DFT results

compound  symmetry  case  theory  remark  surface energy [J/m2]
Ag7In3  C2/m  (110) surface, 8.1 Å film  WC  doubtful: it includes the strain energy of another functional's geometry  1.09
(11-20) Hf2AsP surface  P63/mmc, hexagonal  film thickness 9.2 Å  LDA  doubtful: it includes the strain energy of another functional's geometry  2.10
(11-20) Si4CGe3 surface  P3m1, trigonal  film thickness 9.2 Å  rev-vdW-DF2  doubtful: it includes the strain energy of another functional's geometry  0.56
(110) Ir4Co5 surface  I4/mmm, tetragonal  film thickness 11.0 Å  HSE  doubtful: it includes the strain energy of another functional's geometry  1.71
(100) Zr8Au surface  I4/mmm, tetragonal  film thickness 19.1 Å  PET-OMAD-S (machine-learned potential)  -  1.83
Mg4Rh2PtAu  R-3m  (10-10) surface, 3.8 Å film  GGA-PBEsol  -  1.66
(001) Ir5Rh4 surface  Immm, orthorhombic  film thickness 17.1 Å  HSE  doubtful: it includes the strain energy of another functional's geometry  3.22
(10-10) Sc4Zn3Si surface  R-3m, rhombohedral  film thickness 6.7 Å  PET-OMat-S (machine-learned potential)  -  1.28
(110) CePt surface  Cmcm, orthorhombic  film thickness 7.2 Å  GGA-PBEsol  -  1.43
Mn2Ga2Sn  P-3m1  (0001) surface, 14.9 Å film  LDA  doubtful: it includes the strain energy of another functional's geometry  1.93
(110) ZrCu2Ga surface  Fm-3m, cubic  film thickness 4.3 Å  r²SCAN  -  1.65
(311) Pd3In surface  Pm-3m, cubic  film thickness 3.6 Å  HISS  doubtful: it includes the strain energy of another functional's geometry  1.46
MgCu4P2  P42/mnm  (001) surface, 5.6 Å film  r²SCAN  -  1.04
HgZn2S2Te  Imm2  (100) surface, 8.0 Å film  SG4  doubtful: it includes the strain energy of another functional's geometry  0.22
(110) ThNiSi surface  I41md, tetragonal  film thickness 4.3 Å  r²SCAN  -  1.55
(11-20) Ti3VC2Sb2 surface  P3m1, trigonal  film thickness 4.8 Å  PET-OMAD-S (machine-learned potential)  -  1.99
IrBiO4  P21/c  (001) surface, 7.3 Å film  r²SCAN+D3(BJ)  -  1.05
CaMgSi2P4  I-4  (100) surface, 9.5 Å film  optB88-vdW  doubtful: it includes the strain energy of another functional's geometry  1.00
(110) Li2CaBr4 surface  C2/m, monoclinic  film thickness 16.2 Å  PET-MAD-S 1.6 (machine-learned potential)  -  0.26
(110) Li2MgIn surface  Fm-3m, cubic  film thickness 11.7 Å  HSE12s+SOC  doubtful: it includes the strain energy of another functional's geometry  0.69
Ta2Mo5  R-3m  (10-11) surface, 3.8 Å film  GGA-PBEsol  -  3.34
Zr3ZnIn2  P4/mmm  (110) surface, 6.5 Å film  r²SCAN  -  1.45
(100) LaPdNiSb2 surface  P4/nmm, tetragonal  film thickness 4.6 Å  LDA  doubtful: it includes the strain energy of another functional's geometry  0.97
ZrMo4  I4/m  (100) surface, 3.6 Å film  r²SCAN  -  2.77